First-principles data

According to rev-vdW-DF2, NiI on the Al-terminated (100) surface of NiAl has a shortest Ni–Al bond length between adsorbate and surface of 2.36 angstrom, a shortest adsorbate-surface Ni-Ni bond length of 2.75 angstrom, a shortest I–Al bond length between adsorbate and surface of 2.77 angstrom and a Ni–I bond length in the adsorbate of 2.51 angstrom.
According to PBEsol ΔSCF on r²SCAN+rVV10 geometries, a C atom (in C9H24HfN3; bonded to 2 H, N and C; one of 3 alike) of the adsorbed product of the step Hf(NEtMe)4 → Hf(NEtMe)3* + NEtMe* on bare α-quartz SiO2(0001), closed by siloxane bridges (coverage 0.70 per nm²) (remark: its lab check passed, but had no case like this; the product may have lower forms) has a C 1s BE (vs. E_vac of the adsorbate-free surface, one-point calibration to experiment) of 290.93 eV.